{"compound": "monoclinic NbTaO₅", "space_group": "Cc", "method": "r2SCAN+rVV10", "formation energy per atom [eV per atom]": -3.0}
{"compound": "tetragonal Mn₄LuSi₂H₂", "space_group": "P4₂/mnm", "method": "r2SCAN", "largest site-resolved magnetic moment [Bohr magnetons]": 2.40, "saturation magnetic polarisation J_s [T]": 0.00, "absolute value of the spin polarization at E_F [%]": 0.0, "energy advantage of parallel spin alignment over the best alternative arrangement [meV per magnetic atom]": -113}
{"compound": "AgAuBr4", "space_group": "I4/mcm", "method": "r2SCAN+rVV10", "density ρ [g/cm³]": 6.41, "decomposition energy ΔE_d (compound minus competing phases) [meV per atom]": 61, "cohesion energy [eV per atom]": 2.38}
{"compound": "BaMg5Sb4", "space_group": "I-4m2", "method": "DD-r2SCANH with spin-orbit coupling", "computed VBM–CBM gap [eV]": 1.3}